First-principles data

Formula	Symmetry	Case	Functional	Calculated energy gap [eV]	observed
rock-salt BaS	Fm-3m	+1.5% biaxial strain in the (001) plane, other dimensions held	GW (G₀W₀@LDA)	3.59	unstrained BaS (Fm-3m): band gap = 4.0 eV